First-principles data

Crystal, Symmetry, Functional, Result
TiLaLiO4, P4/nmm, DFT-r2SCAN, electron density-of-states effective mass 2.5 m_e; electron effective density of states (Nc) at room temperature 1e+20 per cm³; energy separation to the next conduction band 0.00 eV; effective mass of a hole (m*h) 5.7 m_e; density of states effective mass of holes 12 m_e; valence band effective density of states Nv at room temperature 1.1e+21 per cm³
Cs3CdBr5, I4/mcm, r2SCAN+SOC, spin-splitting energy ΔE (VB) 0.00 meV; valence-band linear Rashba/Dresselhaus spin-splitting coefficient 0.00 eV Å; SOC-induced conduction-band spin splitting 0.00 meV; SOC-induced spin-splitting parameter α (conduction band) 0.00 eV Å
TlInZrBr6, P-31c, r2SCAN+rVV10, calculated minimum direct band gap with spin-orbit coupling 2.12 eV
Al4PdYGe2, R-3m, DFT-r2SCAN, average Bader charge of Y 1.71 e; average Bader charge of Pd -3.91 e; average Bader charge of Al 1.75 e; average Bader charge of Ge -2.40 e
Mn2Na2OSe2, I4/mmm, DFT-r2SCAN, modulus of the manganese nuclear quadrupole coupling e²Qq/h 56.9 MHz; maximum manganese nuclear quadrupole resonance (NQR) frequency 17.1 MHz; Vzz at the O nucleus -5.09 ×10²¹ V/m²; O-site field-gradient asymmetry parameter 0.00; modulus of the oxygen nuclear quadrupole coupling e²Qq/h 3.15 MHz; maximum oxygen nuclear quadrupole resonance (NQR) frequency 0.945 MHz
C8H4N2, P21/c, r2SCAN+rVV10, average Bader charge of C 0.26 e; average Bader charge of H 0.12 e; average Bader charge of N -1.28 e
Fe3B2O6, Pnnm, r2SCAN+U, incompressibility 144 GPa
In6MgBa, P4/mmm, DFT-r2SCAN, position of the reflectivity dip 490 nm; reflectance at the dip minimum 64 %
IrRh2La6Te3, C2/m, r2SCAN+rVV10, g(EF) 0.64 per eV per atom
LiTiCO7P, P21, DFT-r2SCAN, V/N 13.6 Å3/atom
CdAg2GeTe2Se2, Fmm2, r2SCAN+rVV10, incompressibility 48 GPa
CH5BN2S, Pnma, DFT-HSE06, calculated minimum direct band gap 5.04 eV; bandgap calculated with spin–orbit coupling (SOC) 5.03 eV